First-principles data

CsI₆In₂Ti (space group Cm); r2SCAN+U+rVV10; magnetization M: 0.00 μB/atom
Pd₃Yb (space group Pm-3m); r2SCAN; magnetization M: 0.00 μB/atom
CuLiPu₂S₅ (space group Cmc2₁); r2SCAN; magnetization M: 0.00 μB/atom
SiVZr (space group P4/nmm); r2SCAN; magnetization M: 0.00 μB/atom
Hf4MnIr3 (space group I4/mmm); r2SCAN; magnetization M: 0.00 μB/atom
Co₅Ir₆V (space group Immm); r2SCAN; magnetization M: 0.00 μB/atom
Cs2Mg3AcF12 (space group R-3m); r2SCAN; magnetization M: 0.06 μB/atom
Ti5PdIn4 (space group P4/mmm); r2SCAN; magnetization M: 0.00 μB/atom
OSc₂Sn₂Ti₂ (space group I4/mmm); r2SCAN; magnetization M: 0.00 μB/atom
I₇Pa₃Te (space group P3m1); r2SCAN+rVV10; magnetization M: 0.55 μB/atom
NiPS (space group Pmn2₁); r2SCAN; magnetization M: 0.18 μB/atom
Bi2HgPuO8 (space group Cmmm); r2SCAN; magnetization M: 0.00 μB/atom
AgGa3Cr8Se16 (space group P-4m2); r2SCAN; magnetization M: 0.91 μB/atom
As₂CoIrSr (space group I-4m2); r2SCAN; magnetization M: 0.00 μB/atom
CeCuF₈Na₂ (space group P-1); r2SCAN+U; magnetization M: 0.08 μB/atom
Cl₄O₃U₂ (space group C2/m); r2SCAN+rVV10; magnetization M: 0.00 μB/atom